DFT results

HSE06 run on CsRhS2 (R3m) finished: enthalpy of formation = -0.9 eV/atom
TASK run on Mn2Ru5RhGa4 (Cm, no. 8) (remark: not the ground state) finished: magnetization M = 0.5 μ_B/atom
MACE-MPA-0 (machine-learned potential) run on CdCu4S5 (I-4) finished: enthalpy of formation = -0.2 eV/atom
r2SCAN+D3(BJ) run on α-oxygen (O), initial symmetry C2/m finished: minimum nearest-neighbour distance for O = 1.206 Å
EV93 run on SnC9Si2 (P-4m2, no. 115) finished: DOS near EF (about ±0.4 eV) = 0.047 states/eV per atom
EAM (force field) run on W2Co3Ni3 (R32, no. 155), biaxial ε∥ = +2.25%, (0001) plane finished: V/N = 13 Å^3/atom
PBEsol run on Cs2Sr2STe2 (C2/m) finished: calculated energy band gap = 2.4 eV
GW (G0W0@r2SCAN) run on CsGeSbCl6 (P312) finished: calculated energy band gap = 5.0 eV
PBEsol run on Fe4PtAl2 (R-3m, no. 166), P = 2 GPa finished: V/N = 12 Å^3/atom
r2SCAN+SOC run on hexagonal SrNiO3 (P63/mmc), +1.6% biaxial strain in the (11-20) plane (remark: doubtful) finished: hole effective mass (harmonic mean over directions) = 3.868 m_e
PET-OMat-S (machine-learned potential) run on Ir3PtPd3Al (C2/c, no. 15) finished: G_Hill = 94.00 GPa, Hill Young's modulus EH = 248.4 GPa, Poisson's ratio (Hill) = 0.322, vL (polycrystal) = 4.766 km/s, S-wave velocity of the polycrystalline material = 2.445 km/s, Debye temperature ΘD from the average sound velocity = 332.4 K
PBEsol run on Zr2Ti2Ru3N7 (R3m), -0.5% biaxial strain in the (0001) plane finished: V/N = 10 Å^3/atom
PBEsol run on TaMoRuCo4Rh (Amm2, no. 38), +3% uniaxial deformation along [100], cell otherwise fixed finished: DOS near EF (about ±0.2 eV) = 0.844 states/eV per atom, elastic strain energy = 17.66 meV atom⁻¹, tension-positive uniaxial stress = 14.79 GPa
PET-OMat-S (machine-learned potential) run on MgCuSn2 (Cmcm, no. 63) (remark: without LO-TO splitting) finished: highest phonon wavenumber at q = 0 (without LO–TO splitting) = 159 1/cm
HSE06 run on SrCaCo4C4 (I422, no. 97) finished: V/N = 15 Å^3/atom
LDA run on ScAu4As2 (P42/mnm) finished: DOS near EF (about ±0.4 eV) = 0.393 states/eV per atom
PBEsol run on SrLaCuS3 (Cmcm, no. 63), +1.6% uniaxial deformation along [010], cell otherwise fixed finished: elastic strain energy = 1.082 meV atom⁻¹, tension-positive uniaxial stress = 1.076 GPa
evGW0@r2SCAN run on Ga2Al4Sb5P (P3m1, no. 156) finished: calculated smallest valence-to-conduction band gap at the same k-point = 0.797 eV, median photon energy hν for optical transitions = 4.396 eV
HSE06 run on Mg4La2AuAg (Amm2, no. 38), Amm2 ordering, 44% unlike pairs finished: calculated energy band gap = 0.0 eV
PBEsol run on Np2Pt2Tl (P4/mbm, no. 127) (remark: not the ground state) finished: DOS near EF (about ±0.2 eV) = 3.206 states/eV per atom, spin polarisation near the Fermi level = 82.31 %, highest spin moment of any atom = 3.330 Bohr magnetons
PBEsol run on Ir8Si (I4/mmm, no. 139) finished: bulk modulus = 354 GPa
EAM (force field) run on Pt3Co3Ni4 (P3m1, no. 156) finished: lowest optical phonon frequency at Γ (imaginary shown as negative) = 29.40 1/cm
HSE06+D3(BJ) run on C16H16N2S4 (P-1, no. 2) finished: calculated energy band gap = 2.9 eV
MS1 run on NbIr2 (Cmcm) finished: DOS near EF (about ±0.2 eV) = 0.832 states/eV per atom
HSE06 run on Pt2NiAl3 (P-4m2, no. 115), P = 4 GPa finished: calculated energy band gap = 0.0 eV
LDA run on Ta5Pd2 (I4/mmm, no. 139) (remark: doubtful: it includes the strain energy of another functional's geometry) finished: enthalpy of formation = -0.2 eV/atom
BEEF-vdW run on Pd2Cu3 (I4/mmm, no. 139) finished: V/N = 14 Å^3/atom
HSE06 run on FePdS2 (P-6m2, no. 187) finished: enthalpy of formation = -0.3 eV/atom
LDA run on C2HgN2Se2 (C2/m, no. 12), P = 1 GPa finished: calculated energy band gap = 1.6 eV
LAK run on cadmium oxide (P3m1, no. 156) finished: median photon energy hν for optical transitions = 2.280 eV
rVV10 run on thiourea (CH4N2S) phase VI (Pnma), at 2 GPa finished: effective mass of electrons = 1.66 m_e
r2SCAN run on Pb7STe6 (C2/m), +1% biaxial strain in the (001) plane finished: effective mass of electrons = 0.21 m_e